First-principles data

Calculations on an ordered monolayer of the sulfonic acid C4H10O3S (R-SO3H → RSO3* + ½ H2, R = butyl) on pristine W(110) (molecular coverage 4.04 nm⁻², 2 per periodic cell) with rev-vdW-DF2 (remark: this kind of calculation missed its lab check) yield a ML thickness (top atom of uncoated substrate to top atom of film, leaving out H) of 7.1 Å.

With rev-vdW-DF2, we obtain for an ordered monolayer of the thiol C11H24S (R-SH → RS* + ½ H2, R = undecyl) on pristine Cu(111) (molecular coverage 5.21 nm⁻², 2 per periodic cell) (remark: this kind of calculation missed its lab check; without the metal adatoms that real thiolates bind) a ML thickness (top atom of uncoated substrate to top atom of film, leaving out H) of 13.8 Å.

With rev-vdW-DF2, we obtain for an ordered monolayer of the thiol C8H18S (R-SH → RS* + H*, R = octyl, H* on a surface anion) on bare (001)-oriented monoclinic HfO2 surface (molecular coverage 3.79 nm⁻², 1 per periodic cell) (remark: this kind of calculation missed its lab check) a ML thickness (top atom of uncoated substrate to top atom of film, leaving out H) of 7.9 Å.

With rev-vdW-DF2, we obtain for an ordered monolayer of the amine C18H39N (R-NH2 → RNH2*, R = octadecyl) on bare anatase TiO2(101) (5.17 molecules per nm², 2 per cell) (remark: this kind of calculation missed its lab check) a ML thickness (top atom of uncoated substrate to top atom of film, leaving out H) of 22.0 Å.

Calculations on an ordered monolayer of the sulfonic acid C4H10O3S (R-SO3H → RSO3* + H*, R = butyl, H* on a surface anion) on pristine Cu2O(111) (molecular coverage 3.23 nm⁻², 1 per periodic cell) with rev-vdW-DF2 (remark: this kind of calculation missed its lab check; a non-stoichiometric surface may be more stable; includes a rearrangement of the surface) yield a ML thickness (top atom of uncoated substrate to top atom of film, leaving out H) of 5.3 Å.

Calculations on an ordered monolayer of the thiol C12H10S (R-SH → RS* + H*, R = biphenyl-4-yl, H* on a surface anion) on bare (0001) surface of α-Al2O3 (molecular coverage 3.41 nm⁻², 2 per periodic cell) with rev-vdW-DF2 (remark: this kind of calculation missed its lab check) yield a ML thickness (top atom of uncoated substrate to top atom of film, leaving out H) of 8.5 Å.

Calculations on an ordered monolayer of the alkyne C12H5F17 (Si-H* + R-C≡CH → Si-CH=CHR*, R = 1H,1H,2H,2H-perfluorodecyl) on Si(100)-(2×1):H with one H per dimer Si (molecular coverage 3.38 nm⁻², 2 per periodic cell) with rev-vdW-DF2 (remark: this kind of calculation missed its lab check) yield a ML thickness (top atom of uncoated substrate to top atom of film, leaving out H) of 14.3 Å.

With rev-vdW-DF2, we obtain for an ordered monolayer of the thiol C11H24S (R-SH → RS* + ½ H2, R = undecyl) on pristine Au(111) (molecular coverage 4.58 nm⁻², 1 per periodic cell) (remark: this kind of calculation missed its lab check; without the metal adatoms that real thiolates bind; without the herringbone reconstruction) a ML thickness (top atom of uncoated substrate to top atom of film, leaving out H) of 13.1 Å.

Calculations on an ordered monolayer of the phosphonic acid C8H19O3P (R-PO(OH)2 → RPO3H* + ½ H2, R = octyl) on pristine Co(0001) (molecular coverage 4.76 nm⁻², 1 per periodic cell) with rev-vdW-DF2 (remark: this kind of calculation missed its lab check) yield a ML thickness (top atom of uncoated substrate to top atom of film, leaving out H) of 12.5 Å.

Calculations on an ordered monolayer of the thiol C4H10S (R-SH → RS* + ½ H2, R = butyl) on pristine TiN(100) (molecular coverage 3.2 nm⁻², 2 per periodic cell) with rev-vdW-DF2 (remark: this kind of calculation missed its lab check) yield a ML thickness (top atom of uncoated substrate to top atom of film, leaving out H) of 5.0 Å.